Calculated properties

With HISS, we obtain for CeIrGe3 (I4mm) a magnetic moment of 0.20 μB per atom.